Calculated properties

rev-vdW-DF2 run on decomposition of adsorbed Co(CH2CCH2)(CO)3 to adsorbed Co(CO)3 and adsorbed CH2CCH2 on the Co(0001) surface (remark: this method puts whole depositions too far uphill; a ligand is bound by another atom than usual; the program warned about an electronic state) finished: reaction energy (each species adsorbed separately) = 0.22 eV
optB88-vdW//rev-vdW-DF2 run on Al(C2H5)Cl* → AlCl* + C2H5* on Al/Ni-terminated NiAl(110) (remark: the same calculation in rev-vdW-DF2 missed its lab check) finished: activation barrier from the adsorbed reactant = 0.74 eV
r²SCAN (VASP) run on SiC [No. 186], germanium substituting for silicon at a double Shockley-type stacking fault on (0001), (6,2) in Zhdanov notation,, 4H, Zhdanov sequence towards the Si face, q = 0 finished: Bader charge of Ge (on the site nearest the fault plane) = 1.5 e, shortest Ge-C distance (on the site nearest the fault plane) = 1.954 Å, displacement of Ge off its site (on the site nearest the fault plane) = 0.00 Å, Bader charge of Ge (far from the fault) = 1.5 e, shortest Ge-C distance (far from the fault) = 1.955 Å, displacement of Ge off its site (far from the fault) = 0.00 Å
transition-state theory on r²SCAN+rVV10 run on amorphous Al2O3 with 7.2 OH per nm², Mo(CO)6 adsorbed on a full inhibitor layer of iodoethane (bound by EtI + H* → C2H5* + HI; 4.5 per nm²), 1.11 nm² cell, gas at 10 Pa (remark: not checked against measurements; one patch of a glass that a learned potential made; the slab has a lower form; with estimated vibrations) finished: log10 of the equilibrium fractional coverage by the intact molecule, ignoring reactions (250 °C) = -7.3
LAK on r²SCAN geometries run on amorphous InGaZnO4 (cooled at 3 K/ps), Zn atom (bonded to 4 O; 3.43 Å from the defect) at an O vacancy holding two H (charge +2; as one H on metal and a hydroxyl; the missing O was bonded to 2 In and 1 Zn; nearest metals In at 2.1 Å, Zn at 2.1 Å, In at 2.2 Å, Ga at 2.9 Å and Zn at 3.4 Å) (remark: such values missed their lab check; a learned potential made the glass) finished: quadrupole coupling C_Q of ⁶⁷Zn = -22.2 MHz
transition-state theory on r²SCAN+rVV10 run on W (110), bare, reaction Mo(MeCp)(CO)2(NO) → O* + C8H7MoNO2* (Mo(MeCp)(CO)2(NO) = dicarbonyl(methylcyclopentadienyl)(nitrosyl)molybdenum) at a full inhibitor layer of acetylacetone (enol) (bound by Hacac → C5H7O2* + ½ H2; 2.7 per nm²), 10 Pa gas pressure, 1.48 nm² cell (remark: not checked against measurements; from a constrained structure, not a true saddle; the top may be a constrained point on the way into the layer; with estimated vibrations) finished: Arrhenius activation energy of the reaction from the adsorbed state (250 °C) = 0.77 eV, log10 of the prefactor of the reaction from the adsorbed state in s⁻¹ (250 °C) = 9.3, log10 of the rate constant of the reaction from the adsorbed state in s⁻¹ (250 °C) = 1.8, log10 of the reaction probability per collision (250 °C) = -11.1
PBEsol ΔSCF on r²SCAN+rVV10 geometries run on α-cristobalite SiO2(101) surface with 4.9 single silanol groups per nm², Ga atom (in CH4GaO; bonded to O and C, and to 2 O of the surface) of the adsorbed product of the step O-GaMe2* + H2O → O-GaMe(OH)* + CH4 (earlier: GaMe3 binds at O-H and loses Me as CH4), adsorption density 0.61 nm⁻² (remark: its lab check passed, but had no case like this; its calibration, in a metal, may not carry over; the product may have lower forms) finished: core-level Ga 2p3/2 binding energy (from the vacuum level of the adsorbate-free surface, calibrated to one measured line) = 1123.49 eV
hybrid DFT (HSE06) run on single fluorine atom adsorbed on a suspended GaTe monolayer (remark: the same atoms are lower as another defect; such values missed their lab check) finished: transition level above valence band (+1/0) = 1.03 eV, transition level below conduction band (+1/0) = 1.14 eV, transition level relative to the vacuum level (+1/0) = -4.69 eV, transition level above valence band (0/-1) = 1.17 eV, transition level below conduction band (0/-1) = 1.01 eV, transition level relative to the vacuum level (0/-1) = -4.56 eV
DFT (r2SCAN) run on NiSi [Pnma], MnP-type structure, axes b < a < c, in shear on (001) along [010], other stresses relaxed (remark: not well converged with the k-mesh, so an early peak may not be real) finished: true shear stress (at 10.9% shear strain) = 8.57 GPa, true shear stress (at 11.4% shear strain) = 8.18 GPa, true shear stress (at 12.2% shear strain) = 7.51 GPa, true shear stress (at 14% shear strain) = 7.88 GPa
r²SCAN ΔSCF on r²SCAN+rVV10 geometries run on bare (111)-oriented rhodium surface, surface Rh atom (bonded to 9 Rh, and to Hf of the adsorbate; level with the adsorbate-free surface's top heavy atom) beside the adsorbed product of the step HfCl4 → HfCl3* + Cl*, adsorption density 1.01 nm⁻² (remark: its lab check passed, but had no case like this; the product may have lower forms) finished: core-level Rh 3d5/2 binding energy (from the Fermi level, calibrated to one measured line) = 307.07 eV, core-level Rh 3d5/2 binding-energy shift (relative to the substrate's own line) = -0.15 eV, initial-state part of the Rh 3d5/2 shift (relative to the substrate's own line) = -0.45 eV, final-state (screening) part of the Rh 3d5/2 shift (relative to the substrate's own line) = 0.30 eV
harmonic transition-state theory on rev-vdW-DF2 run on loss of one O atom from adsorbed HCHO to the surface, forming CH2* and O*, on Si-terminated TiSi2 (C54) (111) (remark: this method missed its lab check on barriers) finished: log10 of the forward rate constant in s⁻¹ (200 °C) = 7.2, log10 of the forward rate constant in s⁻¹ (300 °C) = 8.3, log10 of the forward rate constant in s⁻¹ (400 °C) = 9.1, log10 of the backward rate constant in s⁻¹ (300 °C, per site at unit coverages) = -1.3, log10 of the reaction probability per collision from the gas (300 °C) = 0.0
DFT (LDA) run on Sr3Ti2O7 in the Ruddlesden-Popper structure, (001) film at -2% biaxial strain, space group Ccce, the ideal Ruddlesden-Popper cell's axes a ≤ b (remark: the same calculation in PBEsol on the r2SCAN+rVV10 structure missed its lab check) finished: optical permittivity along a = 5.61, optical permittivity along b = 5.61, optical permittivity along c = 5.23